{"compound": "Si(100)-2×1 slab with the dangling bond of every dimer atom saturated by one H", "system": "reaction Si-H* + SiH3(NMe2) → Si-SiH3* + HNMe2 (ligand exchange on a hydrogen-ended surface), 1.18 nm² surface cell", "method": "r2SCAN+rVV10", "remark": "so low a frequency is only rough", "transition-state ν_imag (lower bound) [1/cm]": 64}